First-principles data

Compound & Space group & Functional & Phonon-limited resistivity at 300 K along the best direction [μΩ cm] & Ratio of the highest to the lowest resistivity by direction & Phonon-limited resistivity at 77 K by Ziman's formula [μΩ cm] & Rise of the phonon-limited resistivity with temperature at 300 K [% per K] & Drude lifetime of the electrons at 300 K [fs] & Plasma energy in PBEsol [eV] \\
\hline
SrPdN & P4$_2$/mmc, #131 & PBEsol & 3.70 & 47.00 & 0.69 & 0.42 & 51.6 & 4.15 \\